Relaxed structures from a DFT study of these cases:
- an N vacancy with added 2 H near the interface of SiO2 on the polar faces of Al0.25Ga0.75N
- an N vacancy near the interface of SiO2 on the polar faces of Al0.25Ga0.75N

They can include metastable forms and reference structures, such as a clean host or a free molecule. Learned potentials proposed many of the starting structures, and made any amorphous part.

A periodic cell (Al20Ga59H8N74O73Si33, charge -1), relaxed in r2SCAN:
267
Lattice="11.4786 0 0 -0.4415 11.4701 0 0.8757 -0.6175 24.9292" pbc="T T T"
N 2.274 8.85 0.413
N 8.466 7.195 0.497
N 4.597 11.067 0.546
N 9.375 4.171 0.643
N 6.217 4.907 0.705
N 3.271 5.729 0.682
N 0.131 6.456 0.665
N 5.401 7.941 0.65
N 1.849 0.423 0.83
N 7.196 1.917 0.824
N 1.007 3.405 0.81
N 10.732 9.571 0.807
N 7.759 10.334 0.806
N 10.352 1.146 0.892
N 4.102 2.71 0.911
Ga 8.003 5.413 1.236
Ga 1.893 7.038 1.237
Ga 10.271 7.722 1.216
Ga 4.069 9.305 1.186
Ga 6.765 0.098 1.312
Ga 3.717 0.86 1.272
Ga 11.127 4.709 1.307
Al 4.993 6.184 1.348
Ga 7.187 8.528 1.292
Al 1.027 10.075 1.258
Al 0.57 1.669 1.43
Ga 8.985 2.405 1.365
Ga 2.758 3.988 1.396
Al 9.464 10.865 1.397
Ga 5.878 3.183 1.46
N 3.697 0.869 3.238
N 11.142 4.705 3.246
N 8.001 5.457 3.212
N 4.975 6.229 3.246
N 1.946 7.024 3.22
N 10.248 7.73 3.184
N 7.125 8.492 3.226
N 4.078 9.235 3.178
N 1.076 9.994 3.167
N 6.745 0.104 3.255
N 0.602 1.662 3.288
N 8.945 2.424 3.3
N 2.778 4.013 3.322
N 9.421 10.805 3.262
N 5.872 3.224 3.365
Al 5.388 7.998 3.845
Ga 10.755 9.512 3.832
Ga 1.926 0.342 3.852
Ga 10.293 1.14 3.883
Ga 7.176 1.898 3.92
Ga 4.089 2.667 3.919
Ga 1.006 3.457 3.922
Ga 9.366 4.226 3.896
Al 6.285 4.986 3.901
Al 3.231 5.757 3.89
Ga 0.141 6.492 3.853
Ga 8.484 7.229 3.863
Al 2.358 8.769 3.856
Ga 7.633 10.284 3.866
Ga 4.539 11.033 3.877
N 5.371 8.033 5.75
N 1.91 0.35 5.79
N 10.278 1.129 5.806
N 7.154 1.871 5.84
N 4.074 2.662 5.848
N 0.966 3.471 5.846
N 9.416 4.238 5.834
N 6.285 4.98 5.79
N 3.195 5.761 5.789
N 0.164 6.464 5.82
N 8.487 7.245 5.806
N 2.383 8.746 5.775
N 10.741 9.516 5.772
N 7.591 10.307 5.803
N 4.565 11.02 5.825
Al 6.739 0.106 6.393
Ga 0.578 1.645 6.412
Ga 8.942 2.421 6.409
Al 11.153 4.716 6.442
Al 1.904 6.997 6.415
Ga 10.267 7.737 6.419
Al 4.116 9.28 6.444
Ga 1.032 10.031 6.414
Ga 9.39 10.796 6.383
Ga 3.682 0.853 6.47
Ga 5.845 3.195 6.484
Ga 2.755 3.965 6.47
Ga 8.039 5.466 6.498
Ga 4.968 6.249 6.494
Ga 7.137 8.506 6.452
N 6.779 0.138 8.235
N 0.594 1.611 8.332
N 8.946 2.424 8.317
N 11.146 4.697 8.326
N 1.907 6.985 8.316
N 9.389 10.783 8.312
N 3.648 0.892 8.405
N 5.805 3.226 8.432
N 2.778 3.921 8.408
N 7.985 5.44 8.446
N 10.227 7.745 8.358
N 7.09 8.465 8.407
N 4.163 9.264 8.356
N 1.026 10.078 8.369
N 5.008 6.232 8.473
Ga 10.264 1.129 8.893
Ga 0.104 6.487 8.95
Ga 2.384 8.784 8.926
Ga 7.592 10.284 8.896
Al 1.904 0.393 8.95
Ga 7.18 1.913 8.96
Al 4.066 2.655 9.036
Ga 0.988 3.403 9.019
Ga 9.377 4.183 9.015
Ga 10.705 9.522 8.95
Al 6.27 4.944 9.134
Ga 3.225 5.696 9.073
Ga 8.462 7.232 9.082
Al 5.372 7.992 9.127
Ga 4.607 11.111 9.101
N 1.761 0.392 10.796
N 10.189 1.134 10.799
N 7.567 10.262 10.823
N 7.195 1.865 10.883
N 4.025 2.707 10.878
N 9.377 4.103 10.936
N 11.596 6.519 10.875
N 2.318 8.756 10.886
N 10.67 9.54 10.937
N 0.921 3.315 10.959
N 8.471 7.227 11.028
N 6.291 4.905 11.1
N 3.136 5.75 11.067
N 5.308 7.927 11.07
Ga 6.453 -0.01 11.181
Ga 0.992 10.094 11.23
Al 1.82 7.007 11.321
Ga 9.308 10.835 11.313
Al 0.446 1.531 11.47
Al 8.917 2.344 11.522
Ga 5.795 3.041 11.537
Ga 11.151 4.681 11.514
Ga 7.116 8.522 11.612
Ga 2.692 3.869 11.672
Ga 8.118 5.4 11.692
Ga 10.246 7.746 11.709
Ga 4.95 6.138 11.833
Ga 3.587 0.874 11.89
Al 3.921 8.974 11.955
H 4.833 10.202 12.318
O 6.98 0.098 13.075
O 11.627 0.94 13.089
O 9.242 2.138 13.228
O 5.669 2.243 13.229
H 2.625 3.871 13.199
H 10.438 7.916 13.221
H 6.607 0.997 13.342
O 11.359 5.171 13.252
O 8.677 5.322 13.427
O 2.884 8.652 13.383
O 7.372 9.039 13.359
O 4.98 6.237 13.701
Si 10.257 1.098 13.929
O 8.998 11.084 13.853
Si 7.444 10.496 13.985
Si 10.08 5.262 14.216
Si 5.334 2.48 14.78
Si 3.136 9.05 14.938
O 4.108 10.352 14.951
O 3.79 2.844 15.052
O 6.397 3.636 15.156
O 10.21 4.017 15.249
Si 4.386 6.337 15.203
O 10.151 6.554 15.241
O 3.069 5.356 15.299
O 10.709 1.495 15.436
O 6.756 10.555 15.444
O 3.888 7.816 15.618
O 5.665 1.159 15.65
O 1.244 3.319 15.692
Si 2.77 3.847 15.807
O 1.811 9.351 15.834
Si 5.249 11.032 15.865
Si 11.163 2.965 15.987
O 7.965 5.469 16.186
Si 7.303 3.992 16.417
Si 9.085 6.633 16.436
O 5.397 6.097 16.479
O 8.63 8.204 16.603
O 10.881 9.639 16.714
O 8.347 2.836 16.844
Si 0.935 9.344 17.19
O 3.175 3.821 17.363
Si 9.441 9.358 17.415
O 4.926 10.613 17.382
O 10.823 2.991 17.59
O 6.298 4.046 17.7
O 8.546 10.692 17.682
O 9.676 6.243 17.9
Si 5.812 5.568 17.96
O 1.019 7.929 18.014
Si 9.302 2.868 18.166
O 1.44 10.528 18.21
O 7.108 6.224 18.74
Si 3.209 4.602 18.759
Si 5.407 -0.402 18.93
O 1.909 5.55 18.905
O 4.515 5.563 18.913
O 9.844 8.863 18.909
Si 8.505 0.015 19.039
O 9.109 1.509 19.005
O 4.477 0.917 19.11
O 8.862 4.118 19.119
Si 8.651 5.732 19.055
O 6.92 0.055 19.216
Si 1.464 7.048 19.311
Si 1.674 -0.404 19.737
O 3.304 3.406 19.82
O 4.496 9.779 19.815
O 2.088 1.137 19.981
O 2.735 7.784 19.984
Si 3.555 1.843 20.084
O 11.168 10.869 20.144
Si 9.97 9.797 20.23
O 8.632 10.685 20.34
O 9.095 6.406 20.446
O 11.745 6.827 20.404
Si 3.313 9.11 20.706
O 2.121 10.202 20.773
Si 10.357 7.101 21.174
O 10.2 8.699 21.371
O 4.326 1.903 21.497
O 5.781 -0.247 22.059
O 3.66 8.69 22.244
Si 5.242 1.164 22.578
O 10.233 6.49 22.704
O 6.167 8.637 23.112
O 5.335 4.183 23.2
O 11.499 4.233 23.247
O 1.559 7.319 23.2
O 6.442 1.944 23.345
O 10.169 1.913 23.348
O 8.774 4.108 23.325
O 2.741 4.726 23.3
O 1.536 0.89 23.449
O 7.423 6.265 23.375
O 8.184 -0.553 23.532
O 4.693 6.609 23.496
O 8.736 8.344 23.524
Si 2.685 8.397 23.529
Ga 6 10.368 23.497
Ga 1.164 5.58 23.643
O 1.976 9.875 23.631
O 10.319 10.368 23.584
O 4.119 0.649 23.71
Ga 7.012 3.732 23.694
Si 8.972 6.767 23.696
Ga 11.271 0.607 23.847
Si 10.196 3.461 23.757
Si 4.193 5.085 23.811
Si 6.158 7.24 23.803
Si 2.696 -0.047 24.002
Si 8.848 9.872 23.968
H 8.032 1.271 24.728
H 1.91 2.778 24.714
H 11.559 9.038 24.715
H 5.065 2.144 24.828

A periodic cell (Al20Ga59H8N74O73Si33, charge -1), relaxed in r2SCAN:
267
Lattice="11.4786 0 0 -0.4415 11.4701 0 0.8757 -0.6175 24.9292" pbc="T T T"
N 2.271 8.855 0.417
N 8.46 7.199 0.502
N 9.37 4.177 0.646
N 4.593 11.07 0.553
N 6.211 4.912 0.709
N 3.266 5.733 0.687
N 0.127 6.462 0.667
N 5.395 7.944 0.655
N 1.845 0.428 0.833
N 7.189 1.923 0.827
N 1.002 3.41 0.814
N 10.728 9.576 0.811
N 7.753 10.338 0.811
N 10.347 1.151 0.895
N 4.096 2.714 0.914
Ga 7.996 5.417 1.241
Ga 1.889 7.044 1.24
Ga 10.264 7.726 1.217
Ga 4.064 9.309 1.194
Ga 6.76 0.104 1.318
Ga 3.712 0.864 1.278
Ga 11.122 4.715 1.308
Ga 7.18 8.533 1.297
Al 1.023 10.08 1.261
Al 0.566 1.674 1.433
Ga 8.979 2.41 1.365
Ga 2.753 3.992 1.402
Al 4.987 6.189 1.355
Al 9.458 10.87 1.398
Ga 5.871 3.188 1.466
N 3.689 0.876 3.244
N 11.135 4.711 3.248
N 7.991 5.464 3.216
N 1.939 7.03 3.224
N 10.238 7.735 3.184
N 7.114 8.5 3.23
N 4.071 9.243 3.184
N 1.07 10.001 3.172
N 6.736 0.113 3.259
N 0.597 1.667 3.292
N 8.937 2.432 3.299
N 2.773 4.019 3.328
N 4.967 6.238 3.252
N 9.412 10.813 3.263
N 5.863 3.233 3.37
Ga 10.745 9.518 3.827
Ga 1.92 0.348 3.86
Ga 10.284 1.148 3.879
Ga 7.168 1.908 3.924
Ga 4.082 2.673 3.928
Ga 0.999 3.464 3.924
Ga 9.357 4.233 3.896
Al 6.274 4.994 3.908
Al 3.225 5.764 3.897
Ga 0.132 6.499 3.853
Ga 8.473 7.238 3.866
Al 5.378 8.007 3.854
Al 2.352 8.776 3.86
Ga 7.623 10.292 3.868
Ga 4.533 11.04 3.885
N 1.903 0.356 5.803
N 10.266 1.141 5.801
N 7.144 1.886 5.842
N 0.96 3.479 5.848
N 9.406 4.248 5.834
N 6.27 4.994 5.799
N 3.188 5.768 5.796
N 0.153 6.472 5.818
N 8.472 7.258 5.808
N 5.357 8.049 5.761
N 2.375 8.754 5.78
N 10.725 9.522 5.764
N 7.579 10.318 5.803
N 4.558 11.031 5.833
N 4.066 2.667 5.858
Al 6.732 0.12 6.402
Ga 0.562 1.655 6.407
Ga 8.932 2.432 6.411
Al 11.143 4.724 6.439
Al 1.894 7.002 6.414
Ga 10.253 7.746 6.416
Ga 1.013 10.028 6.404
Ga 9.378 10.807 6.375
Ga 3.683 0.859 6.487
Ga 5.836 3.207 6.496
Ga 2.749 3.971 6.477
Ga 8.027 5.477 6.495
Ga 4.957 6.269 6.51
Ga 7.123 8.522 6.462
Al 4.105 9.298 6.465
N 6.781 0.163 8.238
N 0.577 1.614 8.33
N 8.94 2.438 8.319
N 11.139 4.702 8.321
N 1.891 6.987 8.311
N 9.378 10.799 8.295
N 3.637 0.893 8.429
N 5.794 3.245 8.445
N 2.77 3.929 8.416
N 7.972 5.453 8.441
N 10.209 7.754 8.353
N 7.07 8.487 8.417
N 4.136 9.294 8.379
N 0.993 10.069 8.359
N 4.994 6.267 8.5
Al 1.885 0.377 8.867
Ga 10.241 1.131 8.9
Ga 0.088 6.495 8.943
Ga 2.359 8.781 8.921
Ga 7.591 10.309 8.907
Ga 7.174 1.933 8.966
Ga 0.98 3.408 9.011
Ga 9.367 4.199 9.007
Ga 10.66 9.533 8.952
Al 4.056 2.657 9.062
Al 6.258 4.972 9.14
Ga 3.21 5.709 9.079
Ga 8.443 7.245 9.073
Al 5.347 8.042 9.152
Ga 4.636 11.145 9.183
N 1.686 0.327 10.743
N 10.188 1.143 10.802
N 7.591 10.284 10.813
N 7.211 1.931 10.903
N 4.036 2.739 10.887
N 9.375 4.129 10.925
N 11.558 6.51 10.865
N 2.228 8.707 10.879
N 10.612 9.554 10.942
N 0.925 3.317 10.958
N 8.45 7.239 11.012
H 2.603 0.583 11.12
N 6.285 4.972 11.109
N 3.123 5.77 11.079
N 5.253 8.052 11.125
Ga 6.532 0.074 11.234
Ga 0.921 10.013 11.223
Al 1.772 6.977 11.35
Ga 9.28 10.865 11.442
Al 0.42 1.559 11.477
Al 8.93 2.383 11.514
Ga 5.795 3.098 11.508
Ga 11.142 4.686 11.507
Ga 2.7 3.893 11.646
Ga 7.12 8.553 11.602
Ga 8.121 5.427 11.696
Ga 10.211 7.749 11.704
Ga 4.931 6.209 11.847
Al 3.784 9.059 11.941
H 3.912 10.627 12.108
Ga 3.607 1.413 12.817
O 6.733 -0.125 13.05
O 11.618 0.909 13.071
O 9.277 2.207 13.215
O 5.369 2.316 13.198
H 2.661 3.806 13.191
O 11.424 5.166 13.243
H 10.459 7.907 13.211
O 8.746 5.339 13.412
O 2.866 8.591 13.406
O 7.457 8.928 13.359
O 8.928 11.106 13.621
O 4.958 6.213 13.706
Si 10.229 1.097 13.881
Si 7.338 10.446 13.863
Si 10.144 5.256 14.211
Si 5.425 2.453 14.806
O 4.142 10.295 14.94
O 6.583 3.544 15.04
Si 3.138 9.016 14.953
O 3.906 2.844 15.211
O 10.273 4 15.235
Si 4.368 6.307 15.205
O 10.213 6.538 15.247
O 3.059 5.313 15.314
O 10.676 1.447 15.403
O 6.811 10.484 15.405
O 5.734 1.113 15.629
O 1.284 3.208 15.634
O 3.861 7.774 15.652
Si 2.776 3.81 15.845
O 1.823 9.357 15.848
Si 5.316 10.982 15.824
Si 11.192 2.905 15.954
O 8.015 5.447 16.158
Si 7.388 3.956 16.361
O 5.419 6.053 16.44
Si 9.13 6.615 16.427
O 8.656 8.175 16.604
O 10.887 9.634 16.711
O 8.42 2.813 16.833
Si 0.939 9.342 17.2
O 3.068 3.805 17.417
Si 9.447 9.344 17.411
O 4.974 10.602 17.356
O 10.884 2.936 17.564
O 6.313 3.985 17.591
O 8.537 10.667 17.677
Si 5.839 5.503 17.911
O 9.709 6.215 17.893
O 1.028 7.927 18.024
Si 9.366 2.834 18.158
O 1.433 10.527 18.221
O 7.134 6.139 18.708
Si 3.206 4.599 18.794
Si 5.42 -0.392 18.899
O 4.549 5.513 18.875
O 9.859 8.859 18.907
Si 8.51 0.004 19.03
O 9.157 1.48 18.997
O 1.932 5.569 18.971
Si 8.684 5.692 19.041
O 4.474 0.921 19.078
O 8.923 4.082 19.11
O 6.926 0.084 19.206
Si 1.474 7.069 19.337
Si 1.673 -0.397 19.746
O 4.505 9.8 19.803
O 3.326 3.41 19.857
O 2.087 1.148 19.968
O 2.746 7.815 19.994
Si 3.562 1.836 20.076
Si 9.967 9.792 20.231
O 11.171 10.861 20.165
O 8.624 10.672 20.333
O 9.106 6.382 20.432
O 11.749 6.852 20.422
Si 3.33 9.14 20.712
O 2.138 10.232 20.785
Si 10.348 7.098 21.175
O 10.17 8.693 21.376
O 4.336 1.873 21.486
O 5.787 -0.259 22.067
O 3.668 8.711 22.251
Si 5.247 1.153 22.581
O 10.221 6.488 22.705
O 6.168 8.636 23.117
O 5.329 4.183 23.205
O 11.493 4.24 23.25
O 1.568 7.32 23.197
O 6.44 1.943 23.346
O 8.768 4.108 23.327
O 2.737 4.724 23.305
O 10.168 1.917 23.351
O 7.417 6.266 23.38
O 8.182 -0.549 23.537
O 1.534 0.894 23.451
O 4.687 6.611 23.498
O 8.733 8.346 23.534
Si 2.688 8.403 23.53
Ga 6 10.365 23.51
Ga 1.163 5.584 23.645
O 1.968 9.876 23.636
O 10.318 10.37 23.589
O 4.118 0.646 23.712
Ga 7.007 3.732 23.698
Si 8.965 6.769 23.702
Ga 11.269 0.61 23.849
Si 10.192 3.466 23.759
Si 4.188 5.086 23.815
Si 6.152 7.24 23.809
Si 2.694 -0.045 24.004
Si 8.845 9.875 23.973
H 8.022 1.276 24.731
H 1.907 2.784 24.718
H 11.556 9.044 24.719
H 5.058 2.147 24.83

A periodic cell (Al20Ga59H8N74O73Si33, charge -2, net moment 1 μB), relaxed in r2SCAN:
267
Lattice="11.4786 0 0 -0.4415 11.4701 0 0.8757 -0.6175 24.9292" pbc="T T T"
N 2.299 8.873 0.41
N 8.49 7.218 0.507
N 4.625 11.089 0.558
N 9.399 4.193 0.651
N 6.239 4.928 0.71
N 3.293 5.75 0.694
N 0.153 6.478 0.674
N 5.426 7.961 0.663
N 1.878 0.445 0.827
N 7.221 1.94 0.83
N 1.032 3.428 0.816
N 10.76 9.598 0.811
N 7.788 10.356 0.811
N 10.377 1.165 0.894
N 4.128 2.731 0.913
Ga 8.025 5.436 1.248
Ga 1.916 7.064 1.248
Ga 10.296 7.748 1.228
Ga 4.093 9.327 1.2
Ga 6.794 0.121 1.328
Ga 3.744 0.883 1.288
Ga 11.151 4.732 1.32
Ga 7.212 8.552 1.309
Al 1.056 10.098 1.266
Al 0.597 1.691 1.434
Ga 9.011 2.426 1.376
Ga 2.783 4.008 1.411
Al 5.017 6.206 1.361
Al 9.49 10.888 1.411
Ga 5.902 3.206 1.473
N 3.723 0.899 3.247
N 8.025 5.488 3.221
N 1.97 7.056 3.225
N 10.272 7.76 3.189
N 7.148 8.524 3.24
N 4.102 9.265 3.186
N 1.103 10.024 3.17
N 6.77 0.133 3.265
N 0.629 1.691 3.288
N 8.972 2.453 3.307
N 2.804 4.042 3.333
N 11.168 4.734 3.255
N 5 6.261 3.255
N 9.445 10.836 3.272
N 5.898 3.254 3.375
Ga 10.781 9.542 3.847
Ga 1.95 0.372 3.867
Ga 10.322 1.169 3.9
Ga 7.204 1.927 3.936
Ga 4.114 2.696 3.938
Ga 1.028 3.483 3.939
Ga 9.391 4.255 3.91
Al 6.308 5.02 3.915
Al 3.255 5.791 3.904
Ga 0.165 6.524 3.869
Ga 8.51 7.263 3.883
Al 5.41 8.031 3.866
Al 2.382 8.803 3.873
Ga 7.658 10.316 3.89
Ga 4.565 11.062 3.898
N 1.935 0.387 5.795
N 10.31 1.166 5.815
N 9.441 4.274 5.842
N 6.306 5.025 5.799
N 3.22 5.805 5.795
N 0.189 6.503 5.825
N 8.514 7.288 5.821
N 5.391 8.077 5.768
N 2.407 8.787 5.782
N 10.767 9.552 5.775
N 7.615 10.348 5.82
N 4.59 11.056 5.841
N 7.182 1.905 5.852
N 4.099 2.697 5.862
N 0.989 3.503 5.858
Al 6.76 0.143 6.425
Ga 0.609 1.673 6.448
Ga 8.975 2.455 6.427
Al 1.928 7.042 6.436
Ga 1.052 10.07 6.442
Ga 9.422 10.83 6.407
Ga 3.701 0.882 6.493
Ga 5.876 3.237 6.491
Ga 2.777 4.012 6.477
Al 11.18 4.758 6.458
Ga 8.064 5.507 6.509
Ga 4.989 6.297 6.522
Ga 10.298 7.782 6.451
Ga 7.158 8.548 6.479
Al 4.131 9.322 6.484
N 6.798 0.183 8.267
N 8.979 2.463 8.329
N 11.176 4.744 8.335
N 1.929 7.034 8.32
N 9.423 10.823 8.318
N 3.668 0.93 8.421
N 0.629 1.637 8.366
N 5.835 3.28 8.431
N 2.802 3.981 8.405
N 8.009 5.483 8.448
N 10.264 7.797 8.379
N 7.109 8.514 8.426
N 4.167 9.321 8.392
N 1.041 10.129 8.368
N 5.027 6.294 8.502
Ga 10.288 1.155 8.93
Ga 7.636 10.334 8.923
Al 1.932 0.4 9.011
Ga 7.208 1.963 8.971
Al 4.088 2.706 8.988
Ga 1.017 3.443 9.026
Ga 9.408 4.228 9.019
Ga 0.143 6.538 8.988
Ga 2.365 8.842 8.999
Ga 10.748 9.583 9.031
Al 6.292 5.003 9.145
Ga 3.232 5.761 9.105
Ga 8.497 7.278 9.085
Al 5.381 8.066 9.162
Ga 4.644 11.159 9.171
N 10.231 1.171 10.827
N 4.045 2.744 10.82
N 7.608 10.32 10.824
N 1.853 0.411 10.87
N 7.238 1.959 10.893
N 9.41 4.155 10.931
N 0.148 6.548 10.91
N 2.256 8.771 10.895
N 0.958 3.364 10.956
N 8.494 7.258 11.015
N 10.683 9.603 10.96
N 6.301 4.975 11.102
N 3.157 5.789 11.097
N 5.306 8.053 11.129
Ga 6.587 0.131 11.284
Al 1.84 7.06 11.434
Ga 9.333 10.871 11.434
Al 0.497 1.583 11.482
Al 8.96 2.407 11.525
Ga 5.812 3.111 11.546
Ga 11.181 4.727 11.516
Ga 3.625 0.957 11.644
Ga 7.164 8.569 11.602
Ga 2.72 3.912 11.675
Ga 8.145 5.447 11.691
Ga 10.269 7.816 11.711
Ga 0.98 10.13 11.673
Ga 4.961 6.211 11.872
Al 3.811 9.023 11.928
H 3.867 10.616 12.251
O 6.757 -0.156 13.074
O 11.625 1.108 13.118
O 5.384 2.278 13.117
O 9.199 2.208 13.238
H 2.697 3.809 13.198
H 10.442 7.889 13.233
H 1.01 10.105 13.208
O 11.39 5.133 13.276
O 8.698 5.295 13.423
O 2.972 8.312 13.361
O 7.528 8.92 13.358
O 8.962 11.118 13.629
O 5.027 6.142 13.736
Si 10.211 1.141 13.888
Si 7.386 10.431 13.873
Si 10.096 5.212 14.217
Si 5.301 2.334 14.697
Si 3.137 8.843 14.902
O 4.143 10.118 14.867
O 3.773 2.671 15.125
O 6.409 3.454 15.107
Si 4.388 6.2 15.215
O 10.219 3.963 15.253
O 3.086 5.2 15.28
O 10.144 6.486 15.263
O 10.614 1.422 15.439
O 6.806 10.43 15.401
O 5.63 0.996 15.534
O 1.224 3.191 15.683
O 3.838 7.645 15.692
Si 5.273 10.881 15.75
Si 2.757 3.704 15.808
O 1.807 9.213 15.779
Si 11.138 2.877 15.981
O 7.942 5.346 16.169
Si 7.283 3.858 16.375
Si 9.051 6.52 16.432
O 5.402 5.962 16.487
O 8.584 8.085 16.616
O 10.864 9.504 16.67
O 8.351 2.737 16.835
Si 0.928 9.235 17.134
O 4.913 10.514 17.291
O 3.117 3.719 17.375
Si 9.424 9.245 17.38
O 10.818 2.904 17.59
O 8.552 10.594 17.647
O 6.284 3.904 17.67
O 9.649 6.124 17.894
Si 5.807 5.421 17.961
O 1.026 7.847 18.005
O 1.417 10.443 18.141
Si 9.296 2.771 18.159
Si 3.177 4.505 18.759
O 7.094 6.077 18.759
Si 4.943 10.996 18.828
O 4.508 5.429 18.915
O 1.891 5.468 18.913
O 9.832 8.763 18.881
Si 8.485 -0.082 18.99
O 4.468 0.857 19.022
O 9.101 1.405 18.988
O 6.899 -0.035 19.141
O 8.86 4.003 19.138
Si 8.646 5.615 19.062
Si 1.472 6.974 19.304
Si 1.207 10.964 19.674
O 3.246 3.312 19.824
O 4.457 9.743 19.765
O 2.102 1.017 19.958
Si 3.556 1.751 20.035
O 2.771 7.68 19.963
O 11.133 10.806 20.07
Si 9.946 9.722 20.183
O 8.594 10.586 20.3
O 9.111 6.31 20.441
O 11.757 6.783 20.41
Si 3.302 9.037 20.664
O 2.051 10.06 20.713
Si 10.355 7.047 21.159
O 10.182 8.645 21.344
O 4.368 1.832 21.427
O 5.802 -0.275 22.072
O 3.666 8.659 22.21
Si 5.274 1.153 22.553
O 10.237 6.48 22.707
O 6.183 8.649 23.127
O 5.342 4.175 23.221
O 1.562 7.347 23.215
O 6.474 1.949 23.304
O 8.79 4.108 23.331
O 11.521 4.25 23.256
O 2.759 4.754 23.31
O 10.199 1.928 23.356
O 7.446 6.281 23.387
O 8.214 -0.536 23.537
O 1.562 0.91 23.453
O 4.725 6.614 23.503
Si 2.707 8.414 23.518
O 8.763 8.362 23.53
Ga 6.032 10.38 23.521
O 2.03 9.906 23.608
O 10.349 10.381 23.573
O 4.144 0.691 23.7
Ga 7.029 3.732 23.698
Ga 1.18 5.603 23.655
Si 8.993 6.786 23.708
Si 10.218 3.476 23.766
Si 4.213 5.098 23.826
Si 6.182 7.254 23.819
Ga 11.299 0.62 23.852
Si 2.731 -0.019 24.001
Si 8.879 9.889 23.973
H 8.059 1.291 24.734
H 1.936 2.807 24.72
H 11.584 9.062 24.718
H 5.078 2.161 24.828
